First-principles data

vdW-DF2 run on cubic K2LiAlH6, neutral potassium monovacancy (V_K), 40-atom cell finished: calculated maximum gap around the Fermi energy = 2.952 eV, calculated highest occupied to lowest unoccupied eigenvalue gap = 0.000 eV
HSEsol run on Mo2 Se3 Te1, substitutional sulfur on the selenium site (S_Se) (site 2 of 3) in a sheet, 1 in 18 finished: calculated maximum gap around the Fermi energy = 1.792 eV, calculated highest occupied to lowest unoccupied eigenvalue gap = 1.792 eV
r2SCAN run on In1 Ir1 Mg2 O6 [No. 146], substitutional nickel on the iridium site (Ni_Ir), 1 in 4 (remark: not the ground state) finished: calculated maximum gap around the Fermi energy = 0.207 eV, calculated highest occupied to lowest unoccupied eigenvalue gap = 0.000 eV
r2SCAN run on delafossite CuAlO2 [No. 166], substitutional selenium on the oxygen site (Se_O), 1 in 14 finished: calculated maximum gap around the Fermi energy = 1.596 eV, calculated highest occupied to lowest unoccupied eigenvalue gap = 1.596 eV
HSE06 run on Ge3 Si2 Sn1 [No. 4], substitutional bismuth on the tin site (Bi_Sn), 1 in 4 finished: calculated maximum gap around the Fermi energy = 0.360 eV, calculated highest occupied to lowest unoccupied eigenvalue gap = 0.000 eV
HSE06 run on Cd1 Cu2 Se4 Si1 [No. 31], substitutional carbon on the selenium site (C_Se) (site 2 of 3), 1 in 16 (remark: doubtful) finished: calculated maximum gap around the Fermi energy = 1.192 eV, total magnetic moment per cell = 0.000 μ_B
HISS run on O3 Sb1 Tl1 [No. 148] finished: calculated maximum gap around the Fermi energy = 3.950 eV, calculated highest occupied to lowest unoccupied eigenvalue gap = 3.950 eV
TM run on Zn3Ga2Ge3N8 [P-4] finished: calculated maximum gap around the Fermi energy = 1.434 eV, calculated highest occupied to lowest unoccupied eigenvalue gap = 1.434 eV